AlN, Co-on-Al substitution (Co_Al), charge 0, spin 2, about Cs symmetry, nucleus: Al with 4 N at 1.89 to 1.91 Å, 3.06 Å from the atom with the most spin / PBEsol on HSE06 geometries (remark: not a gapped ground state in this method; the isotropic part lacks core polarization) / isotropic ²⁷Al hyperfine coupling a 3.07 MHz / axial ²⁷Al hyperfine coupling b (A∥ = a + 2b) 0.85 MHz
α-Al2O3 in R-3c, #167, Na-on-Al substitution (Na_Al), charge 0, spin 1, about C1 symmetry, nucleus: Al with 6 O at 1.78 to 2.03 Å, 1.96 Å from the atom with the most spin, mean of 2 alike / HSE06 (remark: the isotropic part lacks core polarization) / isotropic ²⁷Al hyperfine coupling a -7.68 MHz / axial ²⁷Al hyperfine coupling b (A∥ = a + 2b) 0.45 MHz